First-principles data

formula & symmetry & method & density of electronic states g(E) within roughly 0.4 eV on either side of the Fermi level [states/eV per atom] \\
\hline
La$_2$CuAl$_3$ & P6$_3$/mmc, No. 194 & PBEsol & 0.548 \\